DFT-r2SCAN gives Pd3RhO6 (space group Cmmm) a N(EF) of 0.29 per eV per atom.